Simulation summary

Compound  Space group  Method  Result
LiY2OsO6  P21/c  r²SCAN shifted to the HSE06 gap  calculated optical absorption onset relative to Eg 0.22 eV; energy at which direct absorption first reaches 10 per micrometre 2.92 eV; α_direct at λ = 589 nm 0.00 per μm; η_max of an ideal 0.5 μm thick solar cell (direct transitions only) 8.3 %
TiTa2Mo  Immm  r2SCAN  N(EF) with SOC 1.00 per eV per atom